Within DFT (r2SCAN), Nd2Rh4In3 (Cmce) is found to have a density of 9.56 g/cm³, an energy above competing phases of -7 meV/atom and a states at Fermi level of 0.47 per eV per atom. Within DFT (r2SCAN), cubic FeIr7 (Fm-3m, #225) is found to have a formation energy of -0.1 eV per atom. Within r2SCAN+rVV10, Zn2SiO4 phase II is found to have a density of 4.71 g/cm³, an energy above competing phases of -19 meV/atom and a cohesive energy of 5.08 eV/atom. When Zn2SiO4 (willemite, R-3) is measured, the density is 3.9 g/cm³. Zr2WSi2 (P4/mbm) was studied in DFT (r2SCAN), where its density equals 8.24 g/cm³, its energy above competing phases equals 27 meV/atom, its cohesive energy equals 6.51 eV/atom and its states at Fermi level equals 0.28 per eV per atom.